DFT results

Task: estimate the HISS result for LaIr₂B₂ [#70].
Answer: calculated bandgap energy 0.0 eV

Task: estimate the r²SCAN result for Ba₄Sb₂O [#107] (constrained to the Sr₄Sb₂O lattice).
Answer: calculated bandgap energy 0.6 eV